{"compound": "Cs3Al2GaBi3H3", "space_group": "R3", "method": "r2SCAN", "shear modulus (Hill average) [GPa]": 14.81, "Young's modulus (Hill average) [GPa]": 36.88, "energy of mixing from CsGaBiH and CsAlBiH in the P3m1 structure [meV/atom]": 1.861, "Poisson's ratio (Hill average)": 0.245, "longitudinal speed of sound in a polycrystal [km/s]": 2.890, "transverse speed of sound in a polycrystal [km/s]": 1.678}
{"compound": "Ir2Rh", "space_group": "I41/amd, #141", "method": "r2SCAN", "density of states within about 0.4 eV of the Fermi level [states/eV per atom]": 1.028}
{"compound": "Ti2TaNi2Al5", "space_group": "P4/mbm", "method": "EAM (force field)", "remark": "doubtful: it relaxed to a cell whose proportions differ from the given one's by over 8%", "bulk modulus [GPa]": 88}
{"compound": "Mg4Y5Ag", "space_group": "P4/mmm, #123", "method": "mBEEF", "density of states within about 0.4 eV of the Fermi level [states/eV per atom]": 0.893}
{"compound": "Zr12Al5InN6", "space_group": "P-62m, #189", "method": "PET-OMat-S (machine-learned potential)", "energy of formation [eV/atom]": -1.12}
{"compound": "In2AlP3", "space_group": "Pm", "system": "Zn substituting for Al (site 2 of 2), 1 in 4", "method": "vdW-DF-C09", "remark": "doubtful: it includes the strain energy of another functional's geometry", "substitution energy [eV]": 1.41}
{"compound": "PdHgRh2O6", "space_group": "Cmmm, #65", "method": "r²SCAN+D3(BJ)", "density of states within about 0.4 eV of the Fermi level [states/eV per atom]": 0.623}
{"compound": "MgZnTe2", "space_group": "Pna21, #33", "method": "r²SCAN+D3(BJ)-ATM", "energy of formation [eV/atom]": -0.78}
{"compound": "Zr3Ti2N5", "space_group": "I4/mmm, #139", "system": "neutral vacant Zr site (Vac_Zr) (site 1 of 2), 50-atom cell, μi = μi(pure element)", "method": "r²SCAN+D3(BJ)-ATM", "remark": "doubtful: it includes the strain energy of another functional's geometry", "defect formation energy [eV]": 3.22}
{"compound": "Ga7P3As3Sb", "space_group": "Cm", "method": "HSE06", "calculated widest gap near the Fermi level [eV]": 0.584, "calculated gap between filled and empty levels [eV]": 0.584}
{"compound": "Ca2Cu7Al3", "space_group": "P2/m, #10", "system": "neutral vacant Ca site (Vac_Ca), supercell size: 24 atoms", "method": "LDA", "density of states within about 0.4 eV of the Fermi level [states/eV per atom]": 0.436}
{"compound": "H2P2ZrO6", "space_group": "P-3, #147", "method": "r²SCAN+D3(BJ)", "remark": "doubtful", "hole mass (harmonic mean over directions) [m_e]": 3.108}
{"compound": "ScAgPtO4", "space_group": "Imma, #74", "system": "neutral vacant O site (Vac_O) (next to 1 Ag, 1 Pt and 2 Sc), supercell size: 28 atoms", "method": "TASK", "calculated widest gap near the Fermi level [eV]": 1.247, "calculated gap between filled and empty levels [eV]": 1.247}
{"compound": "BaLa3Ag4", "space_group": "P4/mmm, #123", "system": "neutral La-on-Ba antisite defect (La_Ba), 32-atom cell, μi = μi(pure element)", "method": "r²SCAN+SOC", "defect formation energy [eV]": -0.32}
{"compound": "W2Ni5Pt", "space_group": "C2", "system": "middle pair", "method": "r²SCAN+SOC", "remark": "doubtful: it includes the strain energy of another functional's geometry", "interaction energy of the pair (negative for attraction) [eV]": -0.293}
{"compound": "Ru2Rh2Co3", "space_group": "R3m", "system": "(11-20) surface, 6.5 Å film", "method": "PBEsol", "work function [eV]": 4.54}
{"compound": "BaBi2O4", "space_group": "R-3m, #166", "system": "2D sheet, number of layers: 3", "method": "TASK", "electron affinity [eV]": 0.78}
{"compound": "SrNiSi3", "space_group": "I4mm, #107", "system": "Al on the Si site (Al_Si) (5-fold site), 1-in-27 replacement", "method": "HSE06", "remark": "doubtful: it includes the strain energy of another functional's geometry", "substitution energy [eV]": 0.20}
{"compound": "Mg5Pt4Zn4", "space_group": "P-1, #2", "system": "neutral Pt-on-Zn antisite defect (Pt_Zn), supercell size: 26 atoms", "method": "r2SCAN", "density of states within about 0.4 eV of the Fermi level [states/eV per atom]": 0.273}
{"compound": "RuRh2NiAl4", "space_group": "Amm2", "system": "neutral Al vacancy (site 1 of 2), 32-atom cell, from the pure elements", "method": "PBEsol", "defect formation energy [eV]": 2.86}
{"compound": "ZrTiMo2C4 (010)", "space_group": "C2/m, #12", "system": "6.2 Å thick layer", "method": "PBEsol", "surface energy [J/m2]": 3.11}
{"compound": "TaSe2", "space_group": "P-6m2", "system": "Mg substituting for Ta (site 3 of 3), 1 in 16", "method": "rev-vdW-DF2", "density of states within about 0.4 eV of the Fermi level [states/eV per atom]": 0.626}
{"compound": "YCo2AlC", "space_group": "Cmcm, #63", "method": "HSE12s", "density of states within about 0.2 eV of the Fermi level [states/eV per atom]": 0.346}
{"compound": "Zr6PtIn", "space_group": "Pm-3, #200", "system": "neutral vacant Pt site (Vac_Pt), supercell size: 32 atoms", "method": "r2SCAN", "mean outward shift of the defect site's first shell of neighbours [Å]": 0.092, "largest shift of a host atom [Å]": 0.096}